DFT results

r2SCAN+rVV10 predicts that one triplet O2 molecule in amorphous organosilica (SiCOH) with a quarter of its siloxane linkages replaced by Si-CH2-Si (represented by Si32C16O48H32) (saddle-point configuration at one amorphous cell's bottleneck, nearest atom 1.78 Å from the bottleneck center in the gas-free matrix, minimum penetrant–matrix distance O–H 2.22 Å) (remark: the glass is a bond-switching model; the search can miss sites where the gas takes an electron or reacts) has a net AIM charge on the molecule of -0.02 e, a retained fraction of the free molecule's spin moment, m/m_free of 0.99, a molecular bond distance d_mol of 1.224 Å, a greatest distance moved by any atom of the glass of 0.58 Å and a glass strain energy of 0.11 eV.
LAK ΔSCF on r2SCAN geometries gives an In atom (with a share of the trapped electrons; neighbours O at 2.19, 2.28, 2.39 and 2.47 Å; nearest metal In at 2.80 Å; 2.52 Å from the defect) at interstitial H (charge -1; as a hydroxyl; nearest metals Zn at 2.2 Å, In at 2.5 Å, In at 2.6 Å, Ga at 2.7 Å and Zn at 2.7 Å) in amorphous InGaZnO_x (In/Ga/Zn molar ratio 2/2/1) (remark: not checked against measurements; a learned potential made the glass; metals trap two of the electrons, and in HSE06 such forms are almost never as stable as charge +1; includes a lasting rearrangement of the glass; without the cell's charged background, about 0.2 eV higher per unit of positive charge) a XPS chemical shift ΔEb of the In 3d level relative to its mean in the defect-free film of 0.03 eV.